Simulation summary

[r²SCAN+U] BaMg2V2O8 [P-3]: enthalpy of formation = -2.83 eV atom⁻¹
[HSE06 hybrid DFT] K2Re3S6 [C2/c], carriers: electrons: HSE06 minimum same-k energy spacing from the lowest conduction band to the next near the conduction band minimum (up to 5 eV) = 0.00 eV
[r2SCAN meta-GGA] hexagonal Hf-Ni-Al compound Hf2NiAl3 [P63/mmc, #194], (21-30) surface: WF = 4.09 eV
[r²SCAN+U] orthorhombic MgNiGeO4 [Pnma, #62]: enthalpy of formation = -2.10 eV atom⁻¹
[r2SCAN meta-GGA] cubic Mn-Ni-Zn compound MnNi6Zn [Fm-3m, #225]: theoretical density = 8.87 g/cc, decomposition energy (negative if stable) = 26 meV per atom, cohesive energy (E_coh) = 4.22 eV atom⁻¹, D(EF) = 0.53 per eV per atom
[r²SCAN+D4] Ge8Te7S [P-1]: B0 = 23 GPa
[band alignment in G0W0 (on r²SCAN's bands)] TlErTe2 [R-3m], (0001) surface (remark: 4f levels left out): G0W0 ionization potential = 3.96 eV, depth of the G0W0 conduction band minimum below the vacuum level at the most stable surface = 2.52 eV
[r2SCAN meta-GGA] orthorhombic lead yttrium copper sulfide (PbYCuS3) [Pnma, #62]: enthalpy of formation = -1.31 eV atom⁻¹
[r²SCAN+rVV10] MgZn2Te3 [Cc]: average volume per atom = 29.8 Å³ per atom
[HSEsol] monoclinic barium thorium titanium selenide (Ba16ThTi7Se32) [Cm, #8]: theoretical band gap Eg = 2.43 eV
[HSE06 hybrid DFT] orthorhombic calcium vanadium oxide (Ca3V2O7) [Cmc21, #36]: theoretical band gap Eg = 2.19 eV
[r2SCAN meta-GGA] VMo4Si3 [I4/mcm], (101) surface: WF = 4.35 eV
[r²SCAN+rVV10] ζ-Ti4N3: net magnetization = 0.00 μ_B/atom
[r²SCAN+rVV10] trigonal gallium sulfide (Ga2S3) [P-3m1, #164]: theoretical band gap Eg = 0.50 eV [experimental value: Ga2S3 (Cc): band gap 3.2 eV]
[r2SCAN meta-GGA] orthorhombic ordered Mg0.25Zn0.75O [Pmn21, #31], (110) surface: surface energy per unit area = 1.18 J m-2
[r2SCAN meta-GGA] chalcopyrite LiInSe2 [I-42d]: B0 = 34 GPa
[r2SCAN meta-GGA] antiperovskite La3InN, (211) surface: WF = 2.53 eV
[a fit to the RPA's screening (on r²SCAN's bands)] orthorhombic ordered In0.5Ga0.5N [Pmc21, #26]: inverse screening length = 1.37 Å⁻¹
[rev-vdW-DF2] cubic ordered Ge0.0625Si0.9375F4 [P-43m, #215]: theoretical density = 2.20 g/cc, decomposition energy (negative if stable) = 0 meV per atom
[r2SCAN meta-GGA] orthorhombic Ga8GeO14 [Pmc21, #26]: theoretical density = 4.83 g/cc, decomposition energy (negative if stable) = 72 meV per atom, cohesive energy (E_coh) = 4.87 eV atom⁻¹
[r2SCAN meta-GGA] CuMg2IrO6 [P21/c], (11-3) surface: surface energy per unit area = 1.21 J m-2
[r²SCAN+DMFT at 600 K with a fixed double counting] CuMnTe4 [P21/c], double counting: fixed, kelvin: 600: magnetic-ion contribution to the states at the poorer edge of the DMFT gap (0 if there is no gap or a wide band sets it) = 0.00 %
[HSE06 hybrid DFT] orthorhombic rubidium silver zirconium sulfide (RbAgZrS3) [Cmc21, #36]: theoretical band gap Eg = 2.21 eV
[r2SCAN meta-GGA] hexagonal scandium bismuth selenide (Sc2BiSe) [P-6m2, #187], (20-21) surface: surface energy per unit area = 0.83 J m-2
[r2SCAN meta-GGA] rhombohedral Y-Fe-Al compound Y2Fe3Al [R-3m, #166]: highest magnetic moment on any atom = 2.59 μ_B, volume magnetization μ0M = 0.00 T, magnitude of the spin polarisation of the Fermi-level density of states = 0.00 %, E(lowest non-FM order) − E(FM) = -82 meV per magnetic atom
[RPA, on RPBE's structures] tetragonal zirconium molybdenum nitride (ZrMoN) [P4/nmm, #129], (001) surface, sites: 1: O adsorption energy (RPA) = 0.69 eV
[r2SCAN meta-GGA] orthorhombic nickel palladium platinum germanide (NiPdPtGe) [Fmmm, #69]: elongation of the Wulff polyhedron = 1.09, flatness of the equilibrium crystal shape = 1.01, dominant facet family's share of the equilibrium crystal shape (ECS) area = 41 %, area-weighted mean surface energy from the Wulff construction = 1.581 J m-2, formation energy ΔEf for a 5 nm crystallite = -0.158 eV atom⁻¹, degree of sphericity of the equilibrium crystal habit = 0.96
[r²SCAN, under hydrostatic pressure] rhombohedral LiCa3SbO6 [R-3c, #167]: hydrostatic bulk modulus = 99 GPa
[r²SCAN+rVV10] cubic holmium thallium carbide (Ho3TlC) [Pm-3m, #221]: enthalpy of formation = -0.67 eV atom⁻¹
[r2SCAN meta-GGA] Ca2AgSi2 [C2/m]: enthalpy of formation = -0.50 eV atom⁻¹
[a hydrogen-like model (on r²SCAN+rVV10's band mass)] GeAs2Te4 [R-3m], Te on As's site (remark: a hydrogen-like estimate): donor ionisation energy EC − ED calculated with DD-RSH-CAM = 0.00 eV, distance of the deepest charge transition level from the closer band edge, calculated with DD-RSH-CAM = 0.00 eV
[a search for surface states (r²SCAN)] Ga8O5(BO4)(BO3)3 [Cm]: theoretical Eg(surface, semilocal) = 3.17 eV